{"formula": "Cd₂Sn₂Sb₃P", "sg": "C2, no. 5", "xc": "r²SCAN+rVV10", "rms displacement at 298 K (Cd, a) [Å]": 0.148, "rms displacement at 298 K (Cd, b) [Å]": 0.142, "rms displacement at 298 K (Cd, c) [Å]": 0.144, "rms displacement at 298 K (Sn, a) [Å]": 0.111, "rms displacement at 298 K (Sn, b) [Å]": 0.116, "rms displacement at 298 K (Sn, c) [Å]": 0.118}
{"formula": "Cu2HgSiSe2S2", "sg": "C2", "xc": "r2SCAN", "rms displacement at 298 K (Si, a) [Å]": 0.088, "rms displacement at 298 K (Si, b) [Å]": 0.088, "rms displacement at 298 K (Si, c) [Å]": 0.088, "rms displacement at 298 K (Se, a) [Å]": 0.106, "rms displacement at 298 K (Se, b) [Å]": 0.100, "rms displacement at 298 K (Se, c) [Å]": 0.099}
{"formula": "CuPtF₆", "sg": "Cc, no. 9", "xc": "r2SCAN", "rms displacement at 298 K (Cu, a) [Å]": 0.093, "rms displacement at 298 K (Cu, b) [Å]": 0.097, "rms displacement at 298 K (Cu, c) [Å]": 0.084, "rms displacement at 298 K (Pt, a) [Å]": 0.089, "rms displacement at 298 K (Pt, b) [Å]": 0.081, "rms displacement at 298 K (Pt, c) [Å]": 0.077}
{"formula": "TlVO₂(SO₄)·3H₂O", "sg": "P2₁, no. 4", "xc": "r2SCAN", "rms displacement at 298 K (O, a) [Å]": 0.125, "rms displacement at 298 K (O, b) [Å]": 0.139, "rms displacement at 298 K (O, c) [Å]": 0.140}
{"formula": "BaBe(PO₄)F", "sg": "Cc, no. 9", "xc": "r2SCAN", "rms displacement at 298 K (Ba, a) [Å]": 0.089, "rms displacement at 298 K (Ba, b) [Å]": 0.094, "rms displacement at 298 K (Ba, c) [Å]": 0.102, "rms displacement at 298 K (Be, a) [Å]": 0.087, "rms displacement at 298 K (Be, b) [Å]": 0.088, "rms displacement at 298 K (Be, c) [Å]": 0.081}
{"formula": "K₂Hg₃Ge₂S₈", "sg": "C2, no. 5", "xc": "r²SCAN+rVV10", "rms displacement at 298 K (Ge, a) [Å]": 0.110, "rms displacement at 298 K (Ge, b) [Å]": 0.120, "rms displacement at 298 K (Ge, c) [Å]": 0.105, "rms displacement at 298 K (S, a) [Å]": 0.125, "rms displacement at 298 K (S, b) [Å]": 0.149, "rms displacement at 298 K (S, c) [Å]": 0.122}
{"formula": "Ag₂CdSiTe₃Se", "sg": "Cm, no. 8", "xc": "r²SCAN+rVV10", "rms displacement at 298 K (Ag, a) [Å]": 0.201, "rms displacement at 298 K (Ag, b) [Å]": 0.201, "rms displacement at 298 K (Ag, c) [Å]": 0.201, "rms displacement at 298 K (Cd, a) [Å]": 0.161, "rms displacement at 298 K (Cd, b) [Å]": 0.152, "rms displacement at 298 K (Cd, c) [Å]": 0.171}
{"formula": "BaAg₂GeSe₂S₂", "sg": "C2, no. 5", "xc": "r²SCAN+rVV10", "rms displacement at 298 K (Ag, a) [Å]": 0.172, "rms displacement at 298 K (Ag, b) [Å]": 0.168, "rms displacement at 298 K (Ag, c) [Å]": 0.137, "rms displacement at 298 K (Ba, a) [Å]": 0.120, "rms displacement at 298 K (Ba, b) [Å]": 0.114, "rms displacement at 298 K (Ba, c) [Å]": 0.126}
{"formula": "MgSnAsP", "sg": "Cc", "xc": "r²SCAN+rVV10", "rms displacement at 298 K (As, a) [Å]": 0.102, "rms displacement at 298 K (As, b) [Å]": 0.102, "rms displacement at 298 K (As, c) [Å]": 0.107, "rms displacement at 298 K (P, a) [Å]": 0.101, "rms displacement at 298 K (P, b) [Å]": 0.102, "rms displacement at 298 K (P, c) [Å]": 0.099}
{"formula": "AgZnInTe₃", "sg": "Cm, no. 8", "xc": "r²SCAN+rVV10", "rms displacement at 298 K (Ag, a) [Å]": 0.174, "rms displacement at 298 K (Ag, b) [Å]": 0.180, "rms displacement at 298 K (Ag, c) [Å]": 0.177, "rms displacement at 298 K (Zn, a) [Å]": 0.135, "rms displacement at 298 K (Zn, b) [Å]": 0.144, "rms displacement at 298 K (Zn, c) [Å]": 0.145}
{"formula": "CuWO₃F₂", "sg": "P2₁/m, no. 11", "xc": "r2SCAN", "rms displacement at 298 K (O, a) [Å]": 0.108, "rms displacement at 298 K (O, b) [Å]": 0.119, "rms displacement at 298 K (O, c) [Å]": 0.102, "rms displacement at 298 K (F, a) [Å]": 0.108, "rms displacement at 298 K (F, b) [Å]": 0.105, "rms displacement at 298 K (F, c) [Å]": 0.101}
{"formula": "MgZn3S4", "sg": "Pm", "xc": "r2SCAN", "rms displacement at 298 K (S, a) [Å]": 0.093, "rms displacement at 298 K (S, b) [Å]": 0.094, "rms displacement at 298 K (S, c) [Å]": 0.094}